Simulation summary

We ran DD-r²SCAN on Cl on C's site in 3C-SiC in F-43m (net spin 1 μB at charge +2 and 0 μB at charge +1) (remark: such values missed their lab check) and found that its lattice relaxation energy in charge state +2, starting from the relaxed structure of charge state +1 is 0.13 eV, its S_HR in charge state +2, from the geometry of charge state +1 is 1.3, its effective phonon energy ħΩ in charge state +2, along the +2/+1 configuration coordinate is 69 meV, its lattice relaxation energy in charge state +1, starting from the relaxed structure of charge state +2 is 0.12 eV, its S_HR in charge state +1, from the geometry of charge state +2 is 1.3 and its effective phonon energy ħΩ in charge state +1, along the +2/+1 configuration coordinate is 67 meV.